First-principles data

r2SCAN run on AuCd-type MoIr (remark: not checked against measurements) finished: Mo s-orbital share of the PDOS at E_F = 4 %, Mo p contribution to the projected density of states at the Fermi level = 3 %, Mo d-orbital share of the PDOS at E_F = 55 %, Ir s-orbital share of the PDOS at E_F = 2 %, Ir p contribution to the projected density of states at the Fermi level = 4 %, Ir d-orbital share of the PDOS at E_F = 32 %
r2SCAN run on CuBe2 (space group Fd-3m) (remark: not checked against measurements) finished: Cu s-orbital share of the PDOS at E_F = 12 %, Cu p contribution to the projected density of states at the Fermi level = 13 %, Cu d-orbital share of the PDOS at E_F = 21 %, Be s-orbital share of the PDOS at E_F = 12 %, Be p contribution to the projected density of states at the Fermi level = 42 %
r2SCAN run on LuIr3B2 (space group P6/mmm) (remark: not checked against measurements; the lattice has imaginary phonons at 295 K in one or more functionals) finished: B p contribution to the projected density of states at the Fermi level = 15 %
r2SCAN run on Mg2Ni3Si Laves phase (remark: not checked against measurements) finished: Si p contribution to the projected density of states at the Fermi level = 17 %